Simulation summary

vacancy-ordered double perovskite Rb2PdBr6 (Fm-3m), (110) surface, 10.9 Å film by HISS => CBM depth below vacuum 5.49 eV
RbMnVBr6 (rubidium manganese vanadium bromide) (P312), (11-20) slab, 10.0 Å film by r²SCAN => CBM depth below vacuum 5.87 eV
SnGeSe4 (P21/m), two-dimensional (2D) nanosheet, 2 layers by r2SCAN+D3(BJ) => CBM depth below vacuum 5.65 eV
WMoS3Se (C2/m), two-dimensional (2D) nanosheet, 3 layers by LDA (remark: doubtful) => CBM depth below vacuum 4.33 eV
W2SeTe3 (P21/m), two-dimensional (2D) nanosheet, 1 layer by LDA (remark: doubtful) => CBM depth below vacuum 4.05 eV
Cd3Hg2S2Te3(010) surface (Cm), 4.4 Å film by MS1 => CBM depth below vacuum 3.65 eV
Sr2HfTe4 (Pbam), (100) surface, 8.2 Å film by HSE => CBM depth below vacuum 3.25 eV
SrAuBi (F-43m), (110) surface, 10.0 Å film by GGA-PBEsol => CBM depth below vacuum 3.03 eV
ZrS2Br2, neutral point defect V_Zr in a sheet, 30-atom cell by GGA-PBEsol => CBM depth below vacuum 5.88 eV
KCoCl3 (potassium cobalt chloride) (P63/mmc), (10-10) slab, 5.9 Å film by SCAN+rVV10 => CBM depth below vacuum 3.80 eV
Mo3S5Te, I substituting for S (site 3 of 5) in a sheet, 1 in 15 by r²SCAN (remark: doubtful) => CBM depth below vacuum 4.16 eV
RbTlCdSe2 (rubidium thallium cadmium selenide) (C2/m), (010) slab, 8.8 Å film by GGA-PBEsol => CBM depth below vacuum 2.35 eV
Na2AgPO4(100) surface (I-42m), 7.2 Å film by HSE => CBM depth below vacuum 3.60 eV
CdZn2Se3 (cadmium zinc selenide) (Cc), (010) slab, 12.3 Å film by r²SCAN => CBM depth below vacuum 3.96 eV
Sr2AlBiO6 (strontium aluminum bismuth oxide) (I4/m), (100) slab, 5.6 Å film by HISS => CBM depth below vacuum 3.41 eV
rock salt SrPo(001) surface, 16.9 Å film by HISS+SOC => CBM depth below vacuum 2.35 eV
B2 CsH(110) surface, 13.1 Å film by r2SCAN+D3(BJ) (remark: doubtful: the cell, or its vacuum, may be too small for this result) => CBM depth below vacuum 0.38 eV
WMoS4 (tungsten molybdenum sulfide), neutral point defect S_W in a sheet, 24-atom cell by GGA-PBEsol => CBM depth below vacuum 5.24 eV
GeO2(100) surface (C2/m), 13.7 Å film by HISS => CBM depth below vacuum 5.16 eV
AuBiTe (P213), (001) surface, 6.9 Å film by GGA-PBEsol => CBM depth below vacuum 4.27 eV
Ca2AgAuAs2 (calcium silver gold arsenide) (P-6m2), (11-20) slab, 6.6 Å film by HSE => CBM depth below vacuum 4.03 eV
Mg2Zn2Se3Te(010) surface (Cm), 6.3 Å film by r²SCAN => CBM depth below vacuum 3.20 eV
Ag2GeS3(010) surface (Imm2), 11.6 Å film by BEEF-vdW => CBM depth below vacuum 5.19 eV
CdSbO2F (P21/m), two-dimensional (2D) nanosheet, 1 layer by rVV10 => CBM depth below vacuum 4.01 eV